Computed values

| Formula | Symmetry | System | Functional | Remark | Result |
|---|---|---|---|---|---|
| cubic InP | F-43m, cubic | substitutional germanium on the phosphorus site, charge 0, spin 1/2, about C1 symmetry, nucleus: P with 4 In at 2.55 to 2.57 Å, 4.25 Å from the atom with the most spin | DFT-HSE06 | sensitive to the k-mesh | Voronoi spin population of the atom 0.045 electrons; spin-up minus spin-down s occupation in the atom's PAW sphere 0.001 electrons; l = 1 component of the spin population in the atom's PAW sphere 0.026 electrons; integrated d spin density inside the atomic PAW sphere 0.001 electrons |
| CaF2 | Fm-3m, cubic | substitutional yttrium on the calcium site, net spin 1 μB at charge 0 and 0 μB at charge -1, in a metastable form at charge 0 | HISS | one charge is never the lowest (negative U); such values missed their lab check | vertical photoionization energy for electron emission from charge state -1 2.64 eV; E_em for hole capture at q = -1 (vertical, if radiative) 7.95 eV |
| gaseous BMe2(acac) | - | name: (acetylacetonato)dimethylborane | binary-encounter-Bethe (BEB) theory on G0W0 levels//ωB97X-D3(BJ) | not checked against measurements | rate coefficient for ionization by electron impact (Maxwell–Boltzmann distribution, k_BT_e = 2 eV) 4.8e-16 m³/s; rate coefficient for ionization by electron impact (Maxwell–Boltzmann distribution, k_BT_e = 3 eV) 4.1e-15 m³/s; rate coefficient for ionization by electron impact (Maxwell–Boltzmann distribution, k_BT_e = 5 eV) 2.8e-14 m³/s; rate coefficient for ionization by electron impact (Maxwell–Boltzmann distribution, k_BT_e = 10 eV) 1.6e-13 m³/s |
| gas-phase dissociative ionization e⁻ + ScCl2(OSiMe3) → ScCl(OSiMe3)⁺ (rearranged) + Cl + 2 e⁻ | - | - | ωB97M-V//ωB97X-D3(BJ) | not checked against measurements | thermodynamic energy threshold E_thr at 0 K 11.33 eV |
| F-covered Ru(10-10) (1.1 F atoms per nm² on the terrace) | - | etch step *Ru + *F → RuF(g) (the Ru is an adatom, and takes F from the terrace), 0.92 nm² cell | r²SCAN+rVV10 | not checked against measurements; r2SCAN+rVV10's magnetism here may be an artefact; the open-shell product is less sure | energy of reaction with the products at infinite separation 5.94 eV; desorption energy of the product molecule 5.89 eV; desorption energy of the gaseous product relative to its most stable adsorbed state found 6.24 eV |
| Ge(100)-(2×1), with one OH and one H on each dimer, and every OH on the same side of the row | - | Cl atom (in Cl3Si; bonded to Si; one of 3 alike) of the adsorbed product of the step O-H* + SiCl4 → O-SiCl3* + HCl, coverage 0.78 per nm² | HSE06 ΔSCF on r²SCAN+rVV10 geometries | not checked against measurements; the product may have lower forms | Cl 2p3/2 core-electron binding energy shift (ΔCEBE) relative to Cl bound to Si in an isolated SiCl4 molecule -1.64 eV |
| wurtzite Al0.67Sc0.33N(0001) capacitor with short-circuited Pt(111) electrodes | - | 8 cation planes thick, ordered alloy with zigzag chains of the rarer cation, fcc Pt strained to fit the film, abrupt single-domain model, with Ta in place of the metal of the electrode's first plane at its top interface, at the top electrode | TASK on r²SCAN+rVV10 geometries | the same calculation in r2SCAN+rVV10 missed its lab check; an electrode reconstructed; includes any change in the interface's bonding | ΔΦ_B for electrons (P away from electrode − P toward electrode) -1.09 eV |
| GaN(10-10) slab with each top Ga terminated by a single NH2 and each top N by a single H | - | surface Ga atom (bonded to 3 N, and to N of the adsorbate; 1.8 Å below the adsorbate-free surface's top heavy atom) beside the adsorbed product of the step NH2* + N2H4 → NHNH2* + NH3, coverage 1.01 per nm² | HSE06 ΔSCF on r²SCAN+rVV10 geometries | its lab check passed, but had no case like this; its calibration, in a metal, may not carry over; the product may have lower forms | Ga 2p3/2 binding energy (referenced to the vacuum level of the adsorbate-free surface, calibrated to one measured line) 1121.20 eV |
| 4H-SiC | P63mc | Mg on Si's site next to interstitial F, 4H polytype, charge 0, Cs symmetry | RPBE at r²SCAN's lattice | - | d(F–C) at the defect 1.457 angstrom; d(Mg–F) at the defect 1.793 angstrom |
| AlN(0001), with three F for every four top Al atoms | - | etch step *AlF + HCl(g) → *AlF-Cl + H (on 1 N), where Cl is shared with Al (HCl splitting its H-Cl bond), at a site with one Al that starts bonded to F at 1.67, N at 1.91, N at 1.93 and N at 1.93 Å, 1.00 nm² cell | r²SCAN+rVV10 | not checked against measurements; a higher saddle may lie on the way; a lower path may exist; the molecule first splits at other atoms; the polar slab has an unscreened field; the saddle covers only a later part of the step | E_a (from the adsorbed state) 1.46 eV; barrier height relative to the separated reactants 0.23 eV |
| amorphous phase of In-Ga-Zn-O with 1:3:2 cation stoichiometry | - | O atom (of a hydroxyl; neighbours Ga at 1.96 Å (which has 3 O), Zn at 2.01 Å (5 O), Zn at 2.20 Å (4 O); H at 1.000 Å; 1.0 Å from the defect) at an O vacancy holding two H (charge +2; as one H on metal and a hydroxyl; the missing O was bonded to 2 Ga and 2 Zn; nearest metals Zn at 1.5 Å, Ga at 1.9 Å, Zn at 2.2 Å, Ga at 2.3 Å and Ga at 3.3 Å) | LAK on r²SCAN geometries | such values missed their lab check; a learned potential made the glass | nuclear quadrupole coupling constant C_Q of ¹⁷O -3.80 MHz; η (EFG) 0.70 |
| isolated Sc atom on defective free-standing ML 1H-MoTe2 (one V_Te, upper Te sublayer) | - | - | RPBE on r²SCAN+rVV10 geometries | not checked against measurements | E_b(top→bottom) through the sheet, referenced to the landing site 3.29 eV; crossing barrier from the lower face to the upper face, with the landed adatom as initial state 0.21 eV |
| interfacial O vacancy in La-doped HfO2/SiO2 on Si(001) | - | 1.0 Å into the amorphous HfO2 from interface 2, the first interface of SiO2 with HfO2, total charge 0, reaction: the O vacancy + H2 → 2 H on its cations | HISS + transition-state theory with a kT/h prefactor | one path at one site in one model; not checked against measurements | log10(k_f/s⁻¹) with zero-point energy correction at 125 °C 6.6; log10(k_f/s⁻¹) with zero-point energy correction at 400 °C 9.4; log10 of the ZPE-corrected reverse rate constant in s⁻¹ at 125 °C -2.0; log10 of the ZPE-corrected reverse rate constant in s⁻¹ at 400 °C 4.3 |
| cleavage of the Si–H bond in the Si(OSiH3)(SiH3)2–H cluster model of native silicon oxide by HF2⁻ in aqueous solution | - | 3 further explicit waters, etchant at 1 mol/L, associative path | B3LYP-D4/C-PCM | this method missed its lab check | G(top) − G(bottom) at 25 °C for the two points that set the ωB97M-V barrier 84.4 kJ/mol |
| low-density non-crystalline InGaZnO4 (mass density 5.53 g/cm³) | - | O atom (neighbours Zn at 1.89 Å (which has 4 O), Zn at 1.91 Å (4 O), In at 2.13 Å (6 O)), defect-free, quenched sample 8, 1 eV broadening, energy scale calibrated to ZnO's measured peak | r²SCAN with half a core hole | not checked against measurements; a learned potential made the glass | O K-edge absorption cross section at the 1st of 4 peaks 0.96 Mb; O K-edge absorption cross section at the 2nd of 4 peaks 0.91 Mb; photoabsorption cross-section σ at the 3rd of 4 O K-edge peaks 1.00 Mb; σ_abs at the 4th of 4 O K-edge maxima 0.40 Mb |
| clean, fully strained Si0.5Ge0.5(001)-2×1, lattice-matched in plane to Si (strain −2.0%) | - | reaction BH3(g) → BH2* + H* (dissociative adsorption; BH2 goes to the Ge atom and H to the Si atom) at the two atoms of one dimer (bare Si and bare Ge), 2.36 nm² cell | HSE06-D3(BJ)//r²SCAN+rVV10 | not checked against measurements; one random arrangement of the alloy | pre-reaction adsorption energy, negative when bound -1.74 eV |
| NiSi | Pnma, orthorhombic | substitutional lanthanum on the silicon site, rich limits set by the pure elements or spontaneous vacancies, ignoring other compounds | DFT-r2SCAN | not checked against measurements; may not be converged with the cell's size | heat of solution of bulk lanthanum at the Ni-rich limit 1.71 eV; heat of solution of bulk lanthanum at the Si-rich limit 2.66 eV |
| TaN | P-6m2 | cleavage through a sheet of interstitial B in the (10-10) plane, WC-type structure, 2.95 B per nm² or 1 per 4 primitive cells of the plane, neutral cell, cut between atomic planes 1.70 Å apart, with N outermost on one side and Ta on the other, with B on the relaxed surface after cleaving | DFT-r2SCAN | r2SCAN probably overstates the clean faces' magnetism; the clean faces are a reconstruction, which may need heat to form | work function φ (of the face with B, on the side cut with Ta outermost) 4.04 eV |
| amorphous AlOF model | - | ligand transfer F* + SiHCl(CH3)2 → Cl* + SiHF(CH3)2, which hands Cl to a top Al atom (originally bonded to 4 F and 2 O), 1.39 nm² cell | RPBE//r²SCAN+rVV10 | not checked against measurements; one site of one small amorphous model; the starting site has a lower form | energy of the most stable bound configuration located relative to reactants at infinite separation -0.64 eV; reaction energy from the most strongly bound state found to the separated products 0.74 eV |
| a-GaZnO (Ga:Zn = 2:1) | - | O atom (bonded to 3 Ga; 3.46 Å from the defect) at interstitial H (charge -1; as a hydroxyl; nearest metals Ga at 2.4 Å, Zn at 2.5 Å, Zn at 2.7 Å, Ga at 3.2 Å and Ga at 3.2 Å) | DFT-r2SCAN | such values missed their lab check; a learned potential made the glass; metals trap two of the electrons | nuclear quadrupole coupling constant C_Q of ¹⁷O 5.21 MHz; η (EFG) 0.42 |
| MgO | Fm-3m | Cd on Mg's site, charge +1, spin 1/2, about D2h symmetry, nucleus: O with 5 Mg at 2.12 to 2.16 Å and 1 Cd at 2.14 Å, with the most spin, mean of 2 alike | r²SCAN on HSE06 geometries | - | ¹⁷O nuclear quadrupole coupling e²Qq/h -5.05 MHz; Voronoi spin population of the atom 0.195 electrons |
| α-cristobalite SiO2(101) with 4.9 single silanols per nm² | - | reaction O-Ge(OMe)3* + Se(SiMe3)2 → O-Ge(OMe)2(Se(SiMe3))* + SiMe3(OMe) (ligand swap with a co-reactant; following O-H* + Ge(OMe)4 → O-Ge(OMe)3* + MeOH; the grafted Ge is bonded to one O of the surface), 1.63 nm² cell | HSE06-D3(BJ)//r²SCAN+rVV10 | - | slab LUMO energy relative to vacuum after the reaction step (any gaseous product removed) -1.29 eV |
| β-Si3N4(0001) with respective NH2 and NH surface densities of 6.0 and 6.0 nm⁻² | - | reaction N-H* + TiCp(NMe2)3 → N-Ti(C5H5)(NMe2)2* + HNMe2 (first ligand exchange), 1.50 nm² cell | transition-state theory on rev-vdW-DF2//r²SCAN+rVV10 | r2SCAN+rVV10 missed its lab check on barriers | log10 k for the surface reaction of the adsorbed reactant (k in s⁻¹, 100 °C) -7.7; log10 k for the surface reaction of the adsorbed reactant (k in s⁻¹, 200 °C) -3.5; log10 k for the surface reaction of the adsorbed reactant (k in s⁻¹, 300 °C) -0.8; log10 k for the surface reaction of the adsorbed reactant (k in s⁻¹, 400 °C) 1.0 |
| a-InZnO (In:Zn = 1:3) | - | O atom (bonded to 2 In and 2 Zn; 3.15 Å from the defect) at an O vacancy (charge 0; the missing O was bonded to 3 In and 1 Zn; nearest metals In at 1.8 Å, In at 2.0 Å, Zn at 2.5 Å, In at 2.7 Å and In at 3.5 Å) | LAK on r²SCAN geometries | such values missed their lab check; a learned potential made the glass; it may ionize in a larger cell | nuclear quadrupole coupling constant C_Q of ¹⁷O 2.45 MHz |
| a single Co adatom on Cu(100) with Bi in a quarter of its top layer | - | - | r²SCAN+rVV10 | the adatom is metastable, as it's lower once it enters or rearranges the surface; the added element's arrangement is assumed | minimum adatom–Cu distance in the ground-state adsorption geometry 2.34 angstrom; h_ad at the global-minimum site (zero at the clean surface's outermost atom) 0.86 angstrom; Bader charge in the ground-state adsorption site 0.16 e; magnitude of the Hirshfeld atomic spin population N↑ − N↓ of the adatom at the minimum-energy site 2.07 Bohr magnetons |
| water attack on the Si-H bond of the Si(GeH3)3-H cluster (model for SiGe), aided by NH3, in aqueous solution | - | 3 further explicit waters, etchant at 1 mol/L, associative path | ωB97M-V/C-PCM//B3LYP-D4 | this method missed its lab check | ΔG_RC relative to isolated reactants (T = 25 °C) 46.1 kJ/mol; Gibbs free energy difference ΔG at 25 °C of transition state 1 (Si-O formation accompanied by H transfer) with respect to the sum of the isolated reactants 81.9 kJ/mol; Gibbs free energy of the intermediate (adduct) relative to the separated reactants at 25 °C 61.4 kJ/mol; relative Gibbs energy of TS2 (Si-H cleavage and H transfer, 25 °C, separated reactants = 0) 108.3 kJ/mol; Gibbs free energy change from the separated reactants to the product complex at 25 °C -19.0 kJ/mol |
| reaction Si2H6* → 2 SiH3* on Rh(111) precovered with 2.5 Me-amd per nm² | - | 1.57 nm² cell, Me-amd: N,N'-dimethylacetamidinate | rev-vdW-DF2 | this method missed its lab check on clean surfaces' barriers; a bond is so stretched that an adsorbate may be little more than its pieces; the path may rise further; only an estimate, as no saddle converged; further bonds break past the saddle | E_a,rev (from separately adsorbed products) 4.50 eV |
| wurtzite ZnO | P63mc | Ag on Zn's site next to S on O's site, charge 0, spin 1/2, about C3v symmetry, nucleus: Zn with 3 O at 1.95 to 1.96 Å and 1 S at 2.27 Å, 3.78 Å from the atom with the most spin, mean of 3 alike | PBEsol on HSE06 geometries | the isotropic part lacks core polarization | isotropic hyperfine coupling constant of ⁶⁷Zn -2.05 MHz; ⁶⁷Zn dipolar hyperfine coupling T (A∥ = a_iso + 2T) -0.94 MHz |
| InGaZnO4:B (R3m) at a doping concentration of 7.7×10²⁰ cm⁻³ (6.25% of Ga replaced) | - | crystal with Ga and Zn in separate layers, periodic array of neutral dopants, at the undoped r2SCAN lattice, site symmetry m, no spin-orbit coupling | TASK on r²SCAN geometries | not checked against measurements | calculated host E_g without dopants 2.672 eV; calculated gap between occupied and unoccupied bands of the doped supercell at the sampled k-points 2.331 eV |
| cation-terminated In0.5Ga0.5As(001)/Al2O3 heterostructure | - | O atom (bonded to 3 Al at 1.75 to 1.87 Å; 2.9 Å from the defect's centre; 2.8 Å into the amorphous Al2O3 from the interface) at an O vacancy (charge +2; 0.8 Å into the amorphous Al2O3 from the interface) in a stack | HSE06 ΔSCF | atoms' shifts narrowly missed their lab check; one small model of the interface; the alloy is an ordered stand-in; atoms move off their sites | O 1s core-electron binding energy shift (ΔCEBE), zeroed at the interior average of the amorphous Al2O3 film without the defect 1.10 eV |
| Ag diffusion along the coincidence interface between Cu (111) and the O-terminated (0001) face of α-quartz SiO2 | - | matched at 4:1 surface cells, rotated by 0°, SiO2 strained by 2.8% and 2.8% | DFT-r2SCAN | this method missed its lab check; an idealized interface | total activation energy for diffusion along [-101] 1.29 eV; total activation energy for diffusion along [1-21] 1.29 eV; change in diffusion activation energy from bulk to boundary (direction of lowest activation energy) -0.51 eV; ΔQ + E_seg for the direction of lowest activation energy, with ΔQ = Q_gb − Q_bulk -0.87 eV |
| one N atom on free-standing graphene with a six-atom hole (one ring) whose 6 rim atoms each carry one H | - | - | HSE06-D3(BJ) on r²SCAN+rVV10 geometries | r2SCAN+rVV10 missed the one such barrier measured; bonds of the sheet break open; partly strain, at r2SCAN+rVV10's lattice constant | energy barrier for passing through the sheet from the landing site 0.95 eV; transition-state energy for permeation relative to the free atom -0.36 eV; energy of the penetration transition state referenced to ½ N2 4.51 eV; energy relative to an adatom on the pristine sheet, at the transition state for passing through 0.05 eV |